r²SCAN gives CaBi2O4 (I4/mmm) an energy separation between the highest and second-highest valence bands at the VBM k-point of 0.27 eV, a minimum interband spacing to the next-higher band over near-edge electron states of 3.05 eV and a minimum VB1–VB2 splitting over states near the VBM of 0.22 eV.
r²SCAN+rVV10 predicts that CdZnP2S6 (R3) has an energy separation between the highest and second-highest valence bands at the VBM k-point of 0.59 eV, a minimum same-k energy spacing from the lowest conduction band to the next near the conduction band minimum of 1.11 eV and a minimum VB1–VB2 splitting over states near the VBM of 0.19 eV.
r²SCAN gives K2PbO3 (Cmc21) an energy separation between the highest and second-highest valence bands at the VBM k-point of 0.09 eV.
r²SCAN predicts that Mg4ZnO5 (I4/mmm) has an energy separation between the highest and second-highest valence bands at the VBM k-point of 0.72 eV, a minimum interband spacing to the next-higher band over near-edge electron states of 2.37 eV and a minimum VB1–VB2 splitting over states near the VBM of 0.58 eV.